| Formula | Symmetry | Functional | Remark | Hole mass (harmonic mean over directions) [m_e] |
|---|---|---|---|---|
| Pb2ZrSnO6 | P4/mmm | DFT-PBEsol | doubtful | 0.501 |